Calculated properties

## crystalline GaAlAs$_{2}$ (P-4m2) with 3.4×10²⁰ cm⁻³ of Si impurities at 1.56% As-site occupancy, ordered alloy, periodic dopants in charge state q = 0, undoped lattice parameters from r2SCAN, w/o SOC
LAK on r2SCAN geometries results
remark: the same calculation in HSE06 missed its lab check
optical mass for E ∥ c in the rigid-band model of the undoped crystal at matched hole density: 0.482 m₀
rigid-band in-plane (⊥ c) optical effective mass of the undoped host at the same hole density: 0.484 m₀

## the reaction HCOOH* → HCO* + OH* on Ru(0001) precovered with 2.9 tmm per nm², 1.02 nm² cell, tmm: trimethylenemethane
rev-vdW-DF2 results
length of the breaking C-O bond in the transition state: 2.04 Å
ν$_{imag}$ of the transition state (magnitude, slab frozen): 238 cm-1
net adsorbate charge at the transition state from Bader analysis: -0.85 e
ΔE$_{ZPE}$‡ for the forward reaction: -0.06 eV

## monoclinic ZrO2 (P21/c), Ge on Zr's site next to La on Zr's site, charge 0, spin 1/2, about C1 symmetry, nucleus: O with 3 Zr at 2.05 to 2.17 Å, 2.7 Å from the atom with the most spin
r2SCAN on HSE06 geometries results
remark: a lower, rearranged state exists
nuclear quadrupole coupling constant of ¹⁷O: -0.49 MHz
atomic spin population (Voronoi partitioning): 0.022 electrons

## TiTaN2 (I41/amd), Pt migration by the interstitial mechanism, an ordered alloy
r²SCAN results
Bader atomic charge of platinum in the transition-state configuration: -0.24 e
magnetic moment of Pt at the transition state: 0 μB
V$_{rel}$ (saddle point): 28.5 Å³
shortest Pt-N interatomic distance at the saddle point: 1.95 Å
shortest Pt-Ti interatomic distance at the saddle point: 2.21 Å
shortest Pt-Ta interatomic distance at the saddle point: 2.36 Å